compound	symmetry	system	theory	remark	result
NaSmSe2	R-3m	-	r2SCAN	-	enthalpy of formation -1.8 eV atom⁻¹
tetragonal Ca₂MgAg₄Ga₃	P4̄m2, no. 115	-	PBEsol	-	K_0 59 GPa
orthorhombic ordered GeS₀.₂Te₀.₈	Imm2, no. 44	-	MACE-MPA-0 (machine-learned potential)	-	average volume per atom 27 Å^3/atom
orthorhombic Mg₃P₂O₈	Cmce, no. 64	lattice parameters set to Mg₃V₂O₈ values	mBJ	-	computed E_gap 6.5 eV
monoclinic KAuCl₄	P2₁/c, no. 14	+0.8% strain applied along the [010] axis	WC	doubtful	m_h* (harmonic average over directions) 3.029 m₀
monoclinic Ru₂Nb₂C₃	C2/m, no. 12	(010) biaxial strain, ε = +2%	PBEsol	-	mean density of states in a window of roughly ±0.2 eV centred on E_F 0.400 states/eV per atom; total energy per atom referenced to zero strain 10.29 meV per atom; average in-plane stress (tensile positive) 7.156 GPa
monoclinic Cr₃Hf₂Ta₃C₈	P2/m, no. 10	-	BEEF-vdW	doubtful: it includes the strain energy of another functional's geometry	enthalpy of formation -0.4 eV atom⁻¹
tetragonal MnFe₂PtNi₄	P4/mmm, no. 123	-	LDA	-	K_0 213 GPa
orthorhombic ScMo₂AlIn₃	Fmm2, no. 42	-	r2SCAN	-	mean density of states in a window of roughly ±0.4 eV centred on E_F 0.523 states/eV per atom
trigonal BaZnS₂O₈	P3̄, no. 147	-	LDA	doubtful: it includes the strain energy of another functional's geometry	enthalpy of formation -2.2 eV atom⁻¹
Pt5NiP	P4/mmm	-	PBEsol	-	mean density of states in a window of roughly ±0.4 eV centred on E_F 1.030 states/eV per atom; highest spin moment of any atom 0.775 Bohr magnetons; magnetocrystalline anisotropy energy (MAE, easy axis positive) -0.385 meV per atom; volumetric magnetocrystalline anisotropy K_mc (positive for easy axis, negative for easy plane) -4.252 MJ/m³; local orbital moment on the most magnetic species 0.015 Bohr magnetons
infinite-layer SrCuO₂	-	-1.5% strain applied along the [001] axis	r2SCAN	-	mean density of states in a window of roughly ±0.2 eV centred on E_F 0.175 states/eV per atom; average Fermi velocity 6.855 10⁵ m/s; total energy per atom referenced to zero strain 1.578 meV per atom; uniaxial stress σ (positive in tension) -2.562 GPa